Computed values

polar o-phase (Pca21) Hf0.5Zr0.5O2 (111) layer between two grounded Rh (111) contacts, 6 cation planes thick, ordered alloy, fcc Rh strained to fit the film, abrupt single-domain model, polarization counted from cubic fluorite, with 1/2 O removed and 1/2 N added for each outermost cation at its top interface, polarized toward the top interface, at the interface that the polarization points away from by r2SCAN+rVV10 (remark: not checked against measurements) => areal density of O(film)–Rh(electrode) contacts 11.0 per nm², closest O(film)···Rh(electrode) contact 1.98 Å, average O–Rh contact length (O in the film, Rh in the electrode) 2.19 Å, areal density of Zr(film)–Rh(electrode) contacts 15.5 per nm², closest Zr(film)···Rh(electrode) contact 2.90 Å, average Zr–Rh contact length (Zr in the film, Rh in the electrode) 3.38 Å